We ran r2SCAN+rVV10 on the TiC(100)-supported Sn_3 cluster (bare support) (lowest-energy geometry found, no chemical reaction with the support) (remark: this method missed its lab check) and found that its binding energy per atom against isolated adatoms (positive if bound) is 0.86 eV, its energy to detach one atom as an isolated adatom is 1.22 eV and its binding energy per atom against free atoms (positive if bound) is 3.72 eV. We ran rev-vdW-DF2 on a 3-atom Ir nucleus on F-covered α-Al2O3(0001) with an areal density of 15.3 bridging F atoms per nm² (lowest-energy geometry found, no chemical reaction with the support) (remark: the same calculation in r2SCAN+rVV10 missed its lab check) and found that its binding energy per atom against isolated adatoms (positive if bound) is 2.97 eV, its energy to detach one atom as an isolated adatom is 4.07 eV, its energy per atom relative to the bulk metal is 4.57 eV and its binding energy per atom against free atoms (positive if bound) is 3.14 eV. We ran r2SCAN+rVV10 on Zn_5/ML-WS2 (ML = monolayer) (lowest-energy geometry found, no chemical reaction with the support) (remark: this method missed its lab check; a larger cell may hold a lower, longer shape) and found that its binding energy per atom against isolated adatoms (positive if bound) is 0.34 eV, its energy to detach one atom as an isolated adatom is 0.39 eV, its energy per atom relative to the bulk metal is 1.18 eV, its binding energy per atom against free atoms (positive if bound) is 0.51 eV and its energy to split into adsorbed clusters of 3 and 2 atoms is 0.71 eV. When a 2-atom Rh cluster on TiN(111) terminated by a complete F layer at the positions of the next N layer (lowest-energy configuration found, surface reaction allowed) is calculated with RPBE (remark: the same calculation in r2SCAN+rVV10 missed its lab check; it reacts with the surface, and a lower structure may well be missing; an idealized termination), the binding energy per atom against isolated adatoms (positive if bound) is -0.08 eV. When Ag_3 on a bare (110)-oriented rutile TiO2 substrate (lowest-energy geometry found, no chemical reaction with the support) is calculated with DFT-PBEsol (remark: the same calculation in r2SCAN+rVV10 missed its lab check; depends on the slab's thickness), the binding energy per atom against isolated adatoms (positive if bound) is 0.95 eV, the energy to detach one atom as an isolated adatom is 1.36 eV, the energy per atom relative to the bulk metal is 1.20 eV and the binding energy per atom against free atoms (positive if bound) is 1.89 eV. When the MgO(100)-supported Zn_4 cluster (bare support) (lowest-energy geometry found, no chemical reaction with the support) is calculated with HSE06+D3(BJ)//r2SCAN+rVV10 (remark: the same calculation in r2SCAN+rVV10 missed its lab check), the binding energy per atom against isolated adatoms (positive if bound) is 0.22 eV, the binding energy per atom against free atoms (positive if bound) is 0.54 eV and the energy to split into adsorbed clusters of 2 and 2 atoms is 0.74 eV. When Mg_6 on Ru(0001) with 1 ML of H in fcc hollows (lowest-energy geometry found, no chemical reaction with the support) is calculated with DFT-PBEsol (remark: the same calculation in r2SCAN+rVV10 missed its lab check; a cluster changed between flat and heaped in this method), the binding energy per atom against isolated adatoms (positive if bound) is 0.21 eV, the energy to detach one atom as an isolated adatom is 0.32 eV, the energy per atom relative to the bulk metal is -0.03 eV, the binding energy per atom against free atoms (positive if bound) is 1.74 eV, the energy to split into adsorbed clusters of 4 and 2 atoms is 0.45 eV and the energy to split into adsorbed clusters of 3 and 3 atoms is -0.07 eV. When a 3-atom Sn cluster on Mo(110), with half a layer of O in threefold hollows (2×1) (lowest form found, unreacted with the surface) is calculated with RPBE (remark: the same calculation in r2SCAN+rVV10 missed its lab check), the binding energy per atom against isolated adatoms (positive if bound) is -0.06 eV, the energy to detach one atom as an isolated adatom is -0.14 eV and the binding energy per atom against free atoms (positive if bound) is 2.75 eV. When ZnO(10-10)-supported Nb_3 (clean surface, wurtzite phase) (lowest-energy geometry found, no chemical reaction with the support) is calculated with rev-vdW-DF2 (remark: the same calculation in r2SCAN+rVV10 missed its lab check; rests on an intact structure that is metastable against reacting with the surface; the flat form isn't level), the binding energy per atom against isolated adatoms (positive if bound) is 1.41 eV and the energy per atom relative to the bulk metal is 1.92 eV. We ran r2SCAN+rVV10 on a 4-atom Bi cluster on bare WC(0001), ending in W (lowest form found, unreacted with the surface) (remark: this method missed its lab check; a larger cell may hold a lower, longer shape) and found that its binding energy per atom against isolated adatoms (positive if bound) is 0.07 eV, its energy to detach one atom as an isolated adatom is 0.07 eV, its binding energy per atom against free atoms (positive if bound) is 4.25 eV and its energy to split into adsorbed clusters of 2 and 2 atoms is 0.45 eV. When the RuAl(110)-supported Nb_3 cluster (bare support) (lowest-energy geometry found, no chemical reaction with the support) is calculated with DFT-PBEsol (remark: the same calculation in r2SCAN+rVV10 missed its lab check), the binding energy per atom against isolated adatoms (positive if bound) is -0.14 eV, the energy to detach one atom as an isolated adatom is 0.07 eV and the energy per atom relative to the bulk metal is 0.59 eV. When a 2-atom Ta cluster on bare Ge(100), with buckled dimers (p(2×2)) (lowest form found, including any reaction with the surface) is calculated with r2SCAN+rVV10 (remark: this method missed its lab check; may include a change of the surface itself; an atom lies within the surface; the lowest form lies wholly beneath the top layer; it reacts with the surface, and a lower structure may well be missing), the binding energy per atom against isolated adatoms (positive if bound) is -0.27 eV. When a 2-atom Rh cluster on W(110), with half a layer of O in threefold hollows (2×1) (lowest form found, including any reaction with the surface) is calculated with r2SCAN+rVV10 (remark: this method missed its lab check; it reacts with the surface, and a lower structure may well be missing), the binding energy per atom against isolated adatoms (positive if bound) is 0.15 eV and the energy per atom relative to the bulk metal is 0.19 eV. We ran rev-vdW-DF2 on a 2-atom Bi cluster on Si(111), with one CH3 on each top Si atom (lowest form found, unreacted with the surface) (remark: the same calculation in r2SCAN+rVV10 missed its lab check) and found that its binding energy per atom against isolated adatoms (positive if bound) is 1.44 eV, its energy to detach one atom as an isolated adatom is 2.88 eV and its binding energy per atom against free atoms (positive if bound) is 1.60 eV. When a 3-atom Ru cluster on α-cristobalite SiO2(101) with 4.9 Cl per nm² (lowest form found, unreacted with the surface) is calculated with r2SCAN+rVV10 (remark: this method missed its lab check; may include a change of the surface itself; rests on an intact structure that is metastable against reacting with the surface), the binding energy per atom against isolated adatoms (positive if bound) is 1.64 eV and the energy to detach one atom as an isolated adatom is 3.16 eV. We ran HSE06+D3(BJ)//r2SCAN+rVV10 on Bi_4/ML-MoTe2 (ML = monolayer) (lowest-energy geometry found, no chemical reaction with the support) (remark: the same calculation in r2SCAN+rVV10 missed its lab check) and found that its binding energy per atom against isolated adatoms (positive if bound) is 1.72 eV, its binding energy per atom against free atoms (positive if bound) is 2.40 eV and its energy to split into adsorbed clusters of 2 and 2 atoms is 3.04 eV. When Bi2 on θ-TaN(0001) terminated by a full NH layer in place of the next N (lowest-energy geometry found, no chemical reaction with the support) is calculated with r2SCAN+rVV10 (remark: this method missed its lab check; the intact adatom is only metastable; the program warned about an electronic state; the slab's magnetism may be an artefact; an idealized termination), the binding energy per atom against isolated adatoms (positive if bound) is 0.96 eV and the energy to detach one atom as an isolated adatom is 1.92 eV. When W_4 on bare La2O3(0001) (hexagonal phase) (lowest-energy geometry found, no chemical reaction with the support) is calculated with r2SCAN+rVV10 (remark: this method missed its lab check), the binding energy per atom against isolated adatoms (positive if bound) is 2.74 eV, the energy to detach one atom as an isolated adatom is 3.79 eV, the energy per atom relative to the bulk metal is 3.44 eV, the binding energy per atom against free atoms (positive if bound) is 4.91 eV and the energy to split into adsorbed clusters of 2 and 2 atoms is 4.77 eV. We ran rev-vdW-DF2 on the InP(110)-supported Al_3 cluster (bare support) (lowest-energy geometry found, no chemical reaction with the support) (remark: the same calculation in r2SCAN+rVV10 missed its lab check; may include a change of the surface itself; the intact adatom is only metastable; the flat form isn't level) and found that its binding energy per atom against isolated adatoms (positive if bound) is 0.31 eV and its energy to detach one atom as an isolated adatom is 0.73 eV. We ran DFT-PBEsol on a 6-atom Fe cluster on hydroxylated monoclinic HfO2(-111), with 2.3 terminal OH and 2.3 bridging OH per nm² (lowest form found, unreacted with the surface) (remark: the same calculation in r2SCAN+rVV10 missed its lab check; rests on an intact structure that is metastable against reacting with the surface) and found that its binding energy per atom against isolated adatoms (positive if bound) is 1.53 eV, its energy to detach one atom as an isolated adatom is 1.77 eV, its energy per atom relative to the bulk metal is 1.98 eV, its binding energy per atom against free atoms (positive if bound) is 3.68 eV and its energy to split into adsorbed clusters of 3 and 3 atoms is 2.32 eV. We ran HSE06+D3(BJ)//r2SCAN+rVV10 on a 6-atom Zn cluster on bare GaAs(110) (lowest form found, unreacted with the surface) (remark: the same calculation in r2SCAN+rVV10 missed its lab check; the flat form isn't level) and found that its binding energy per atom against isolated adatoms (positive if bound) is 0.06 eV, its binding energy per atom against free atoms (positive if bound) is 1.05 eV and its energy to split into adsorbed clusters of 4 and 2 atoms is 0.53 eV. When Mn_6/ML-MoSe2 (ML = monolayer) (lowest-energy geometry found, no chemical reaction with the support) is calculated with r2SCAN+rVV10 (remark: this method missed its lab check; its magnetic state differs between methods), the binding energy per atom against isolated adatoms (positive if bound) is 0.89 eV and the binding energy per atom against free atoms (positive if bound) is 1.77 eV. We ran HSE06+D3(BJ)//r2SCAN+rVV10 on a cluster of 6 Fe atoms on a single layer of 1T-HfS2 (lowest-energy geometry found, no chemical reaction with the support) (remark: the same calculation in r2SCAN+rVV10 missed its lab check; rests on an intact structure that is metastable against reacting with the surface) and found that its binding energy per atom against isolated adatoms (positive if bound) is -0.30 eV, its binding energy per atom against free atoms (positive if bound) is 2.33 eV and its energy to split into adsorbed clusters of 4 and 2 atoms is 0.68 eV. When a 5-atom Sb cluster on monolayer 1T-PtSe2 (lowest form found, unreacted with the surface) is calculated with r2SCAN+rVV10 (remark: this method missed its lab check; the intact adatom is only metastable), the binding energy per atom against isolated adatoms (positive if bound) is 1.70 eV and the energy to detach one atom as an isolated adatom is 1.35 eV.